DFT-PBEsol run on Ti6ZnGa [Pm-3] (remark: without LO-TO splitting) finished: top zone-centre optical mode = 331 cm^-1
DFT-PBEsol run on MgZrN2 [I41/amd] (remark: without LO-TO splitting) finished: top zone-centre optical mode = 543 cm^-1
PET-OMat-S (machine-learned potential) run on Cu5Ga [Cmmm], +1% biaxial strain in the (001) plane (remark: without LO-TO splitting) finished: top zone-centre optical mode = 222 cm^-1
DFT-HSE06 run on tetragonal Ag5 Hf1 [P4/mmm, tetragonal], +1% (001) biaxial strain (remark: without LO-TO splitting) finished: top zone-centre optical mode = 154 cm^-1